When a 2D sheet of Ga₆SSe₂Te₃ is calculated with DFT-LDA (remark: doubtful: it includes the strain energy of another functional's geometry), the mixing energy relative to isostructural Ga₂TeSe and Ga₂TeS sheets is -2.172 meV atom⁻¹.